Simulation summary

- BaAg$_2$Ge$_2$ (space group I4/mmm): GGA-PBEsol formation enthalpy -0.38 eV/atom
- trigonal Li$_2$ZrF$_6$: PET-MAD-S 1.6 (machine-learned potential) formation enthalpy -3.71 eV/atom
- RuS$_2$ (space group P4$_2$/mnm): HSE06 density of states within about 0.2 eV of the Fermi energy 0.265 states/eV per atom
- NaRhS$_2$ (space group R$\bar{3}$m): GGA-PBEsol m$_e$* 0.35 m₀